ordered AlP0.4As0.6 [No. 160] | SevenNet-l3i5 (machine-learned potential) | enthalpy of formation -0.56 eV per atom
Cd2PbSe3 [No. 44] | SevenNet-l3i5 (machine-learned potential) | enthalpy of formation -0.55 eV per atom
GeMgSr [No. 216] | PBEsol | enthalpy of formation -0.43 eV per atom
C3Ge2PbSi4 [No. 160] | PET-OMat-S (machine-learned potential) (remark: doubtful: it includes the strain energy of another functional's geometry) | enthalpy of formation 0.15 eV per atom
Al2In3N6Y [No. 8] | rev-vdW-DF2 | enthalpy of formation -0.76 eV per atom
LaLi3 [No. 225] | WC | enthalpy of formation 0.23 eV per atom
BO4P [No. 23] | MACE-MPA-0 (machine-learned potential) (remark: doubtful: it includes the strain energy of another functional's geometry) | enthalpy of formation -2.15 eV per atom
Al2GeNi9 [No. 164] | WC (remark: doubtful: it includes the strain energy of another functional's geometry) | enthalpy of formation -0.40 eV per atom